{"formula": "C substituting for Si at the (101) twin boundary in MnP-type NiSi", "case": "one solute atom per 1.01 nm²", "xc": "DFT (r2SCAN)", "remark": "not checked against measurements; the fracture surfaces are metastable", "change in Griffith work of interfacial separation per solute atom (Rice-Wang, negative if embrittling), solute at the energetically preferred site on either fracture surface [eV]": -0.95, "change in ideal work of separation per area, solute in its most stable free-surface site on either side [J m⁻²]": -0.15, "segregation energy at the free surface for the solute in its preferred site on either fracture surface, zero at a substitutional site in bulk NiSi (negative = segregates) [eV]": -1.41}
{"formula": "α-cristobalite SiO₂(101) with 4.9 Q³ silanols/nm²", "case": "Si atom (in Cl5Si2; bonded to 2 Cl and Si, and to O of the surface) of the adsorbed product of the step O-H* + Si2Cl6 → O-Si(SiCl3)Cl2* + HCl (SiCl3 = trichlorosilyl), surface concentration Γ = 0.61 nm⁻²", "xc": "PBEsol ΔSCF on r2SCAN+rVV10 geometries", "remark": "not checked against measurements; the product may have lower forms", "Si 2p3/2 core-level shift with respect to Si bound to 3 Cl and another Si in gaseous Si₂Cl₆ [eV]": -0.56}
{"formula": "bare hexagonal La₂O₃(0001) surface", "case": "C atom (in CH3O; bonded to 3 H and O, and to La of the surface) of reacted MeOH (split into CH3O (on La) and H (on La and O)), surface concentration Γ = 0.83 nm⁻²", "xc": "r2SCAN on r2SCAN+rVV10 geometries", "remark": "other products may be lower; a little less sure, as it converged slowly", "q_Bader(C) with the core hole (hole charge included) [e]": -0.56, "adsorbate's uptake of Bader electrons in response to core ionisation (overstates the charge transfer)": 0.18}
{"formula": "elementary step NH₂NH* + * → NH₂N* + H* on Mo(110)", "xc": "harmonic transition-state theory on rev-vdW-DF2", "remark": "this method missed its lab check on barriers", "log10(k_1/s⁻¹), forward step, T = 200 °C": 4.3, "log10(k_1/s⁻¹), forward step, T = 300 °C": 6.0, "log10(k_1/s⁻¹), forward step, T = 400 °C": 7.1, "log10(k_rev/s⁻¹) at 300 °C, per site at unit coverages": -1.2}
{"formula": "gas-phase dissociative ionization e⁻ + Ga(NEt2) → Ga + NEt2⁺ (rearranged) + 2 e⁻", "xc": "B2GP-PLYP-D3(BJ)//ωB97X-D3(BJ)", "remark": "not checked against measurements", "thermochemical onset at 0 K [eV]": 8.26}
{"formula": "bare Ru(0001)", "case": "reaction [C6H17N2Si]* + RuCp2 → C5H5* + [C6H17N2Si]Ru(C5H5)* (RuCp2 = bis(cyclopentadienyl)ruthenium) at a full inhibitor layer of bis(dimethylamino)dimethylsilane (bound by SiMe2(NMe2)2 → SiC6H17N2* + ½ H2; 1.9 per nm²), 1.57 nm² cell", "xc": "rev-vdW-DF2//r2SCAN+rVV10", "remark": "not checked against measurements; an unconfirmed saddle", "transition-state energy relative to the separated reactants [eV]": 1.80, "E_TS − E_IS, with the adsorbed state as initial state (IS) [eV]": 2.46}
{"formula": "non-crystalline Al₂O₃ with 7.2 surface OH groups per square nanometer", "case": "reaction O-H* + PH3 → O-PH2* + H2, at a gas pressure of 10 Pa, in a 1.11 nm² simulation cell", "xc": "transition-state theory on ωB97M-V//r2SCAN+rVV10", "remark": "r2SCAN+rVV10 missed its lab check on sticking probabilities; includes a surface proton's move; one patch of a glass that a learned potential made; other bonds change too; the slab has a lower form", "log10 of the net rate per site in s⁻¹ at 150 °C, ignoring competing reactions": -23.4, "log10 of the net rate per site in s⁻¹ at 250 °C, ignoring competing reactions": -18.8, "log10 of the net rate per site in s⁻¹ at 350 °C, ignoring competing reactions": -15.7, "log10 of the net rate per site in s⁻¹ at 450 °C, ignoring competing reactions": -13.4}
{"formula": "amorphous ternary oxide containing indium and zinc in a mole ratio of 5 to 1", "case": "O atom (bonded to 3 In and 1 Zn; 2.86 Å from the defect) at interstitial H (charge -1; as a hydroxyl; nearest metals In at 2.6 Å, In at 2.7 Å, In at 2.8 Å, In at 2.9 Å and In at 2.9 Å)", "xc": "HSE06 on r2SCAN geometries", "remark": "such values missed their lab check; a learned potential made the glass; it may ionize in a larger cell; metals trap two of the electrons, and in HSE06 such forms are almost never as stable as charge +1; includes a lasting rearrangement of the glass", "oxygen-17 quadrupolar coupling C_Q [MHz]": 2.73}
{"formula": "CH₃NH(a) → CH₃N(a) + H(a) on the Si-terminated (111) face of TiSi₂, Strukturbericht C54", "xc": "r2SCAN+rVV10//rev-vdW-DF2", "remark": "the same calculation in rev-vdW-DF2 missed its lab check", "E_TS − E_IS, with the adsorbed reactant as initial state [eV]": 1.12}
{"formula": "polar orthorhombic (Pca21) Hf0.5Zr0.5O2 with Sc on 18.8% of the cation sites and compensating vacancies on 4.69% of the O sites", "case": "stress-free, one quasi-random Hf13Zr13Sc6O61 cell, single domain, axis 1 the long one and 3 along the polarization as counted from fluorite", "xc": "DFT (PBEsol)", "remark": "not checked against measurements; the polar phase is strongly distorted; a more distorted form of the stress-free polar phase is lower; functionals disagree widely", "d33,f with in-plane substrate clamping, along c [pm/V]": 0.14}
{"formula": "zinc monoxide", "case": "oxygen divacancy (VO–VO), N↑ − N↓ equivalent to 0 μB at q = +2 and 1 μB at q = +1", "xc": "DD-r2SCAN", "remark": "one charge is never the lowest (negative U); from an extrapolated curve; such values missed their lab check", "Franck–Condon relaxation energy in charge state +1 after a vertical transition from charge state +2 [eV]": 1.04, "mean number of phonons emitted (Huang–Rhys factor) on relaxing in charge state +1 from the charge +2 geometry": 58}
{"formula": "F_O defect in a-In-Ga-Zn-O with a cation ratio of In:Ga:Zn = 1:3:6", "case": "avg. of 3 sites, 1 Ga + 1 Zn around the defect anion, E_F = E_CBM, vs. ½F₂ and ½O₂", "xc": "hybrid DFT (HSE06)", "remark": "a learned potential made the glass; not checked against measurements; some of its traps are shallow in r2SCAN, and may ionise in a larger cell", "defect formation energy, q = -1 [eV]": 0.55}
{"formula": "ferroelectric orthorhombic zirconium(IV) oxide", "case": "substitutional Ge on the Zr site (GeZr)", "xc": "r2SCAN with HSE06 band edges", "remark": "the carriers may be the host's own; a charge may not be stable", "maximum stable charge state, q_max [e]": 2}
{"formula": "gaseous WCl6", "case": "10 Pa in 100 Pa N₂", "xc": "unimolecular rate theory on ωB97M(2)//PBE0-D3(BJ)", "remark": "the same calculation in ωB97M-V missed its lab check on main-group rates; spin-orbit coupling is treated only roughly", "log k upper limit (base 10, k in s⁻¹) for total one-step unimolecular decomposition at 100 °C": -10.6, "log k upper limit (base 10, k in s⁻¹) for total one-step unimolecular decomposition at 200 °C": -4.7, "log k upper limit (base 10, k in s⁻¹) for total one-step unimolecular decomposition at 300 °C": -1.1, "log k upper limit (base 10, k in s⁻¹) for total one-step unimolecular decomposition at 400 °C": 1.1, "lower-limit temperature for total one-step unimolecular decomposition at 0.01 s⁻¹ [°C]": 270}
{"formula": "the reaction CH2N* → CH2* + N* on Al-terminated Al3Ti(110)", "xc": "r2SCAN+rVV10//rev-vdW-DF2", "remark": "not checked against measurements", "energy of reaction with all species adsorbed separately [eV]": -0.26}
{"formula": "second transition state in the aqueous cleavage of the Si-Si bond of Si(OSiH3)(SiH3)(OH)-SiH3 (a cluster model of silicon with oxygen) by water", "case": "3 further explicit waters, in pure water, associative path; at this point: Si-Si breaks", "xc": "ωB97M-V/SMD//B3LYP-D4", "Wiberg bond index (WBI) for the Si-Si bond to the departing group": 0.38, "IAO atomic charge at the Si centre [e]": 1.38, "IAO-derived partial atomic charge on the Si being displaced [e]": -0.15}